Computed values

When the Σ = 9 (114) symmetric tilt boundary about [1-10] in bcc molybdenum decorated with interstitial hydrogen (one H atom per 0.21 nm² of boundary, pulled along its normal at 0 K with the lateral lattice held, 36-site bicrystal 4.5 Å across at its narrowest with boundaries 14 Å apart) is calculated with r²SCAN, the mean lateral stress (at the highest normal stress, tension positive) is 14.2 GPa and the shear stress on the boundary plane (at the highest normal stress) is 0.2 GPa.